amorphous In-Ga-Zn oxide (In:Ga:Zn = 1:1:2), defect-free, quenched sample 8 by HSE06 ΔSCF on r2SCAN geometries (remark: such values missed their lab check; a learned potential made the glass) -> Δ(ΔBE) vs. crystalline In₂O₃ (mean O 1s BE minus mean In 3d BE) 0.07 eV, shift of the average ΔBE (O 1s − Ga 2p) from its value in crystalline β-Ga₂O₃ -0.35 eV, Δ(ΔBE) vs. crystalline ZnO (mean O 1s BE minus mean Zn 2p BE) -0.49 eV
amorphous In2O3, defect-free by HSE06 ΔSCF on r2SCAN geometries (remark: such values missed their lab check; a learned potential made the glass) -> sample-averaged shift (7 quenched samples) in the mean O 1s minus In 3d binding-energy difference, referenced to crystalline In₂O₃ -0.13 eV, Δ(mean ΔBE O 1s − In 3d) vs crystalline In₂O₃, lowest among 7 quenched samples -0.18 eV, sample-minus-crystalline In₂O₃ shift in the mean O 1s − In 3d binding-energy difference, max over 7 quenched samples -0.09 eV, spread (1 SD) of the change in the mean O 1s − In 3d core-level binding energy separation among 7 quenched structures 0.03 eV